Crystal & Symmetry & Case & Functional & Electronic density of states near the Fermi level (within about 0.4 eV) [states/eV per atom] \\
\hline
GaIn$_{3}$Mg$_{12}$ & P4/mmm, No. 123 & In$_{\mathrm{Mg}}$ (q = 0) center (site 3 of 5), 32-atom cell & TM & 0.399 \\
Se$_{4}$Ti$_{3}$ & P6$_{3}$/m, No. 176 & Br$_{\mathrm{Se}}$ center (4-fold site), 1 in 16 & vdW-DF2 & 0.696 \\